| Compound | Symmetry | Case | Theory | Result |
|---|---|---|---|---|
| AlBNP | Pmm2, #25 | under uniaxial strain of -1.2% in the [001] direction | DFT (PBEsol) | near-Fermi-level density of states (DOS, window half-width ≈ 0.2 eV) 0.163 states/eV per atom; mean carrier speed at the Fermi energy 8.712 10⁵ m/s; directionally averaged bare plasma frequency 5.679 eV; mean ρ0 × λ over crystal directions 14.61 10⁻¹⁶ Ω m² |
| ZrMoP | P-62m, #189 | - | DFT (PBEsol) | near-Fermi-level density of states (DOS, window half-width ≈ 0.2 eV) 0.426 states/eV per atom |
| Hf2IrPd | Fm-3m, #225 | constrained to the Hf2MnPd lattice | r2SCAN meta-GGA | near-Fermi-level density of states (DOS, window half-width ≈ 0.2 eV) 0.698 states/eV per atom; mean carrier speed at the Fermi energy 5.265 10⁵ m/s |
| La4Pd2Zn2BC | I4/mmm, #139 | under uniaxial strain of -2.4% in the [100] direction | optB88-vdW | near-Fermi-level density of states (DOS, window half-width ≈ 0.2 eV) 0.685 states/eV per atom |
| ZrTiSe4 | P2/m | -1.5% biaxial strain in the (100) plane | MVS | near-Fermi-level density of states (DOS, window half-width ≈ 0.2 eV) 0.079 states/eV per atom |
| Ti3WCN | Imm2, #44 | - | DFT-LDA | near-Fermi-level density of states (DOS, window half-width ≈ 0.2 eV) 0.454 states/eV per atom |
| HfNbSnC | P-3m1 | - | r2SCAN meta-GGA | near-Fermi-level density of states (DOS, window half-width ≈ 0.2 eV) 0.342 states/eV per atom |
| PdTe2 | P-3m1, #164 | under uniaxial strain of -0.75% in the [0001] direction | DFT-LDA | near-Fermi-level density of states (DOS, window half-width ≈ 0.2 eV) 0.477 states/eV per atom; mean carrier speed at the Fermi energy 6.756 10⁵ m/s; strain-induced change in total energy 0.246 meV/atom; longitudinal stress in uniaxial tension (+) or compression (−) -0.440 GPa |
| PdAl2 | Fm-3m | +2.4% biaxial strain in the (001) plane | LAK | near-Fermi-level density of states (DOS, window half-width ≈ 0.2 eV) 0.376 states/eV per atom; mean carrier speed at the Fermi energy 10.84 10⁵ m/s; strain-induced change in total energy 8.234 meV/atom; half-trace of the in-plane stress tensor (compression negative) 2.876 GPa |
| MoNiAl2 | Fm-3m, #225 | +3% (001) biaxial strain | HSE06 hybrid DFT | near-Fermi-level density of states (DOS, window half-width ≈ 0.2 eV) 0.688 states/eV per atom; mean carrier speed at the Fermi energy 4.739 10⁵ m/s; half-trace of the in-plane stress tensor (compression negative) 7.810 GPa |
| Hf2GaBi3 | P-4m2 | - | r2SCAN meta-GGA | near-Fermi-level density of states (DOS, window half-width ≈ 0.2 eV) 0.425 states/eV per atom |
| CuAl5 | Pmmm | on the lattice of AgAl5 | DFT (PBEsol) | near-Fermi-level density of states (DOS, window half-width ≈ 0.2 eV) 0.361 states/eV per atom; directionally averaged bare plasma frequency 9.803 eV; mean ρ0 × λ over crystal directions 6.524 10⁻¹⁶ Ω m² |